[PET-MAD-S 1.6 (machine-learned potential)] PbSn4Te5 (C2/m, No. 12): formation enthalpy = -0.33 eV/atom
[HSE06] CdTe, +2.25% [001]/[110] shear strain: calculated smallest direct gap = 1.457 eV [experiment: unstrained CdTe (sphalerite, F-43m): band gap = 1.5 eV (at Γ)]
[PET-OMat-S (machine-learned potential)] GaAl2As3 (P3m1, No. 156), ε_biax = +0.8% in the (11-20) plane: E_strain = 1.293 meV/atom, average in-plane stress (σxx + σyy)/2 (tensile > 0) = 1.092 GPa
[r2SCAN] InGa2Al3P6 (Pmm2, No. 25): density = 3.393 g cm⁻³, avg. NN distance rNN = 2.379 Å, unit cell dimension a = 3.913 Å, cell length b = 11.75 Å, cell parameter along the c axis = 5.545 Å, average nearest-neighbor distance at the 4-coordinate P site = 2.400 Å
[HSE06+BSE] MgIn2GeO6 (R3, No. 146): 589 nm refractive index with excitonic contributions included = 2.083
[HSEsol] wurtsalt ZnZrN2, ε_biax = +3% in the (0001) plane: calculated smallest direct gap = 3.507 eV
[LDA] Mo3Rh2Pt (P4/mmm, No. 123): density of electronic states g(E) within roughly 0.2 eV on either side of the Fermi level = 0.636 states/eV per atom
[PBEsol] KIF2 (P6_3/mmc, No. 194), ε_biax = +1.5% in the (10-10) plane (remark: without LO-TO splitting): top zone-centre optical mode = 463 1/cm
[HISS] HfZrTiN3 (P-6m2, No. 187): density of electronic states g(E) within roughly 0.4 eV on either side of the Fermi level = 0.201 states/eV per atom
[HSE06] SrAgCuGe2 (I-4m2, No. 119): calculated energy band gap = 0.00 eV
[r2SCAN] InNbO4 (C2/m): mean bond length at the In site for 6-fold coordination = 2.177 Å
[SevenNet-0+D3(BJ) (machine-learned potential)] PbCd3S4 (I-42m): C44 = 13.57 GPa, highest Gamma-point phonon wavenumber of the calculated cell = 266.2 1/cm, Poisson's ratio (Voigt–Reuss–Hill average) = 0.409, isotropic aggregate VP = 3.530 km s⁻¹, transverse sound velocity vt of the polycrystalline aggregate = 1.387 km s⁻¹, ΘD (elastic) = 155.3 K